Calculated properties

[PET-OMat-S (machine-learned potential)] Ba2Ni2Pt (P-3m1): ΔH_mix relative to Ba2Ni3 (P-3m1) and Ba2Pt3 (P-3m1) = -83.89 meV/atom
[LAK] Ba2NiPt2 (P-3m1) (remark: doubtful: it includes the strain energy of another functional's geometry): ΔH_mix relative to Ba2Ni3 (P-3m1) and Ba2Pt3 (P-3m1) = -75.02 meV/atom